r²SCAN+rVV10 predicts that WMoRuNi (space group P-1) has a density of states within about 0.4 eV of the Fermi level of 0.589 states/eV per atom.
r2SCAN meta-GGA gives Ga4BiSb3 (space group P-43m) a density of states within about 0.4 eV of the Fermi level of 0.037 states/eV per atom, a highest zone-centre vibration of the computed cell of 214.6 cm⁻¹ and an energy of mixing from GaSb and GaBi in the F-43m structure of 5.667 meV/atom.
DFT (PBEsol) gives VNi2 (space group Cmcm) a density of states within about 0.4 eV of the Fermi level of 0.935 states/eV per atom, a spin polarisation near the Fermi level of 0.96 %, a shear modulus (Hill average) of 90.38 GPa, a Young's modulus (Hill average) of 240.0 GPa, a highest zone-centre vibration of the computed cell of 286.8 cm⁻¹ and a largest spin moment on one atom of 0.350 μB.
r²SCAN+rVV10 gives AlB2-type VB2 a density of states within about 0.4 eV of the Fermi level of 0.369 states/eV per atom.